DFT results

interstitial O₂ molecule in a-InZnO with In:Zn = 2:1, charge -1, as a superoxide ion, with O bonded to In at 2.51 Å, and O bonded to In at 2.38 Å, In at 2.42 Å, Zn at 2.43 Å / r2SCAN (remark: a learned potential made the glass) / O–O bond distance: 1.327 Å / maximum harmonic wavenumber ν̃_max of the defect atoms, host held fixed: 1112 cm^-1 / mean QTAIM charge of those O atoms: -0.43 e